First-principles data

## In2Rh3Sc2 (R-3m, #166)
MACE-MPA-0 (machine-learned potential) results
bulk elastic modulus: 111 GPa

## SnCdAsSb (R3m, #160), under uniaxial strain of +4.5% in the [0001] direction
PBEsol results
average volume per atom: 31.8 Å³/atom

## K2HgBr2Cl2 (C2/m)
LDA results
average volume per atom: 28.9 Å³/atom

## half-Heusler LiZnAs (F-43m)
PET-OMat-S+D3(BJ) (machine-learned potential) results
bulk elastic modulus: 57 GPa

## ZrLiSe2 (P-3m1, #164), under uniaxial strain of -1.5% in the [0001] direction
MACE-MPA-0 (machine-learned potential) results
strain energy: 1.359 meV atom⁻¹
uniaxial stress (+ tensile, − compressive): -1.419 GPa

## AuPt (R-3m, #166)
EAM (force field) results
remark: without LO-TO splitting
top zone-centre optical mode: 144 cm-1

## Ni5Ta (F-43m, #216)
EAM (force field) results
average volume per atom: 11.9 Å³/atom

## Ga2Ti (Cmmm, #65)
r2SCAN results
remark: doubtful: the cells may differ in a second way, such as a distortion that only some of them made, so their differences needn't come from the stated change
electronic DOS in a window of about ±0.4 eV centered on the Fermi energy: 0.607 states/eV per atom
highest Γ-point phonon frequency of the simulation cell: 279.1 cm-1